Computed values

| crystal | case | method | remark | initial-state In 1s core-level binding energy shift relative to the In average in the defect-free film [eV] | In 1s BE shift (initial state only, same atom, defective minus pristine) [eV] |
|---|---|---|---|---|---|
| a-In–Ga–Zn–O with cation ratio In:Ga:Zn = 10:1:1 | In atom (bonded to 4 O; 3.36 Å from the defect) at interstitial H (charge +1; as a hydroxyl; nearest metals In at 2.5 Å, In at 2.6 Å, In at 2.6 Å, In at 2.8 Å and In at 3.1 Å) | DFT (r2SCAN) | not checked against measurements; a learned potential made the glass; includes a lasting rearrangement of the glass; without the cell's charged background, about 0.2 eV higher per unit of positive charge; with the core hole its sign may differ | 0.73 | -0.02 |
| a-In-Ga-O (cation ratio In:Ga = 1:1) | In atom (with a share of the trapped electrons; neighbours O at 2.10, 2.11 and 2.13 Å; nearest metal In at 2.76 Å; 1.49 Å from the defect) at an O vacancy with one H 3.4 Å away (charge -1; as H on metal; the missing O was bonded to 3 In and 1 Ga; the metals nearest to the vacant site are In at 1.5 Å, In at 2.0 Å, Ga at 2.2 Å, In at 3.3 Å and Ga at 3.6 Å) | DFT (r2SCAN) | not checked against measurements; a learned potential made the glass; metals trap two of the electrons, and in HSE06 such forms are almost never as stable as charge +1; without the cell's charged background, about 0.2 eV higher per unit of positive charge; with the core hole its sign may differ | 0.26 | 0.17 |
| a-In-Zn-O (cation ratio In:Zn = 5:1) | In atom (bonded to 6 O; 3.92 Å from the defect) at an O vacancy with one H 2.8 Å away (charge -1; as H on metal; the missing O was bonded to 3 In; the metals nearest to the vacant site are In at 1.5 Å, In at 1.9 Å, In at 2.3 Å, In at 2.8 Å and In at 3.4 Å) | DFT (r2SCAN) | not checked against measurements; a learned potential made the glass; metals trap two of the electrons, and in HSE06 such forms are almost never as stable as charge +1; without the cell's charged background, about 0.2 eV higher per unit of positive charge; with the core hole its sign may differ | -0.35 | 0.03 |
| a-In-Ga-O (cation ratio In:Ga = 2:1) | In atom (bonded to 6 O; 3.38 Å from the defect) (the higher in shift of 2 such) at an O vacancy (charge 0; the missing O was bonded to 2 In and 1 Ga; nearest metals In at 1.7 Å, Ga at 1.9 Å, In at 2.4 Å, In at 3.4 Å and In at 3.4 Å) | DFT (r2SCAN) | not checked against measurements; a learned potential made the glass; it may ionize in a larger cell; with the core hole its sign may differ | -0.21 | 0.07 |
| a-In-Ga-O (cation ratio In:Ga = 1:2) | In atom (bonded to 7 O; to 6 O without the defect; 2.65 Å from the defect) at interstitial H (charge +1; as a hydroxyl; nearest metals Ga at 2.3 Å, In at 2.7 Å, Ga at 3.1 Å, In at 3.3 Å and Ga at 3.3 Å) | DFT (r2SCAN) | not checked against measurements; a learned potential made the glass; without the cell's charged background, about 0.2 eV higher per unit of positive charge; with the core hole its sign may differ | 0.28 | 0.17 |
| a-In–Ga–Zn–O with cation ratio In:Ga:Zn = 2:1:2 | In atom (bonded to 6 O; 2.50 Å from the defect) at interstitial H (charge +1; as a hydroxyl; nearest metals In at 2.5 Å, In at 2.5 Å, In at 2.7 Å, Zn at 3.0 Å and In at 3.3 Å) | DFT (r2SCAN) | not checked against measurements; a learned potential made the glass; without the cell's charged background, about 0.2 eV higher per unit of positive charge; with the core hole its sign may differ | 0.00 | 0.27 |
| a-In–Ga–Zn–O with cation ratio In:Ga:Zn = 3:2:1 | In atom (bonded to 6 O; 3.81 Å from the defect) at an O vacancy (charge +2; the missing O was bonded to 4 In; nearest metals In at 2.4 Å, In at 2.4 Å, In at 2.6 Å, In at 2.7 Å and Ga at 3.3 Å) | DFT (r2SCAN) | not checked against measurements; a learned potential made the glass; includes a lasting rearrangement of the glass; without the cell's charged background, about 0.2 eV higher per unit of positive charge; with the core hole its sign may differ | 0.35 | 0.04 |
| amorphous In-Ga-Zn oxide (In:Ga:Zn = 3:1:1) | In atom (bonded to 6 O; 4.00 Å from the defect) at an O vacancy holding two H (charge 0; as two H on metals; the missing O was bonded to 3 In and 1 Zn; nearest metals In at 2.1 Å, In at 2.1 Å, Zn at 2.3 Å, In at 2.5 Å and Zn at 2.9 Å) | DFT (r2SCAN) | not checked against measurements; a learned potential made the glass; with the core hole its sign may differ | 0.11 | 0.01 |
| a-In-Zn-O (cation ratio In:Zn = 2:1) | In atom (bonded to 5 O; 3.00 Å from the defect) at an O vacancy (charge +2; the missing O was bonded to 3 In and 1 Zn; nearest metals Zn at 2.1 Å, In at 2.4 Å, In at 2.5 Å, In at 3.0 Å and Zn at 3.7 Å) | DFT (r2SCAN) | not checked against measurements; a learned potential made the glass; includes a lasting rearrangement of the glass; without the cell's charged background, about 0.2 eV higher per unit of positive charge; with the core hole its sign may differ | 0.06 | -0.21 |
| a-InGaZnO₄ at a low density of 4.75 g/cm³ | In atom (bonded to 5 O; 3.60 Å from the defect) at an O vacancy with one H 4.1 Å away (charge +1; as H on metal; the missing O was bonded to 2 Ga and 1 Zn; the metals nearest to the vacant site are Zn at 2.0 Å, Ga at 2.5 Å, Ga at 3.3 Å, In at 3.6 Å and In at 3.7 Å) | DFT (r2SCAN) | not checked against measurements; a learned potential made the glass; includes a lasting rearrangement of the glass; without the cell's charged background, about 0.2 eV higher per unit of positive charge; with the core hole its sign may differ | 0.31 | -0.21 |
| a-In-Ga-O (cation ratio In:Ga = 3:1) | In atom (with a share of the trapped electrons; neighbours O at 2.15, 2.17, 2.21 and 2.27 Å; nearest metal In at 3.02 Å; 1.74 Å from the defect) at an O vacancy holding one H (charge -1; as H on metal; the missing O was bonded to 4 In; nearest metals In at 1.7 Å, In at 2.3 Å, In at 2.4 Å, In at 2.7 Å and In at 3.2 Å) | DFT (r2SCAN) | not checked against measurements; a learned potential made the glass; it may ionize in a larger cell; metals trap two of the electrons, and in HSE06 such forms are almost never as stable as charge +1; without the cell's charged background, about 0.2 eV higher per unit of positive charge; with the core hole its sign may differ | 0.36 | 0.31 |
| a-In–Ga–Zn–O with cation ratio In:Ga:Zn = 4:1:1 | In atom (bonded to 5 O; 3.74 Å from the defect) at interstitial H (charge -1; as H on metal; nearest metals Zn at 1.7 Å, In at 1.8 Å, Ga at 2.8 Å, In at 3.3 Å and In at 3.4 Å) | DFT (r2SCAN) | not checked against measurements; a learned potential made the glass; usually not the lowest form at this charge; without the cell's charged background, about 0.2 eV higher per unit of positive charge; with the core hole its sign may differ | -0.03 | 0.02 |
| In₂O₃ (amorphous) | In atom (neighbours O at 2.08, 2.14, 2.26, 2.29 and 2.32 Å; H at 1.85 Å; nearest metal In at 3.04 Å; 1.85 Å from the defect) at an O vacancy holding one H (charge -1; as H on metal; the missing O was bonded to 4 In; nearest metals In at 1.9 Å, In at 2.2 Å, In at 2.4 Å, In at 2.4 Å and In at 3.4 Å) | DFT (r2SCAN) | not checked against measurements; a learned potential made the glass; it may ionize in a larger cell; metals trap two of the electrons, and in HSE06 such forms are almost never as stable as charge +1; includes a lasting rearrangement of the glass; without the cell's charged background, about 0.2 eV higher per unit of positive charge; with the core hole its sign may differ | -0.07 | 0.31 |
| a-In–Ga–Zn–O with cation ratio In:Ga:Zn = 2:1:1 | In atom (bonded to 5 O; 3.51 Å from the defect) at an O vacancy holding one H (charge -1; as H on metal; the missing O was bonded to 1 In, 1 Ga and 1 Zn; nearest metals Ga at 1.5 Å, In at 1.8 Å, Zn at 2.1 Å, In at 3.6 Å and In at 3.6 Å) | DFT (r2SCAN) | not checked against measurements; a learned potential made the glass; it may ionize in a larger cell; metals trap two of the electrons, and in HSE06 such forms are almost never as stable as charge +1; without the cell's charged background, about 0.2 eV higher per unit of positive charge; with the core hole its sign may differ | -0.12 | 0.08 |
| amorphous In-Ga-Zn oxide (In:Ga:Zn = 5:1:6) | In atom (bonded to 6 O; to 5 O without the defect; 3.66 Å from the defect) at an O vacancy (charge 0; the missing O was bonded to 4 Zn; nearest metals Zn at 1.5 Å, Zn at 1.6 Å, Zn at 1.7 Å, Zn at 2.9 Å and Zn at 3.2 Å) | DFT (r2SCAN) | not checked against measurements; a learned potential made the glass; with the core hole its sign may differ | -0.32 | -0.17 |
| amorphous In-Zn oxide (In:Zn = 1:5) | In atom (bonded to 4 O; 3.93 Å from the defect) at an O vacancy (charge 0; the missing O was bonded to 2 In and 2 Zn; nearest metals In at 1.2 Å, Zn at 2.0 Å, In at 2.5 Å, Zn at 2.7 Å and Zn at 3.6 Å) | DFT (r2SCAN) | not checked against measurements; a learned potential made the glass; with the core hole its sign may differ | 0.53 | 0.03 |